With r2SCAN, we obtain for CaPt5As (P4/mmm) a resistivity times mean free path along worst axis of 22.6 ×10⁻¹⁶ Ω m².
With r2SCAN, we obtain for orthorhombic YMgSn$_3$ (Pbcm) a calculated band gap of 0.00 eV.
Calculations on Cr4Al13Ge4 (F-43m) with r2SCAN yield a volume of 15.7 Å³ per atom.
With r2SCAN, we obtain for monoclinic AgZn(SeO$_4$)$_2$ (C2/m) an energy of formation of -0.75 eV per atom.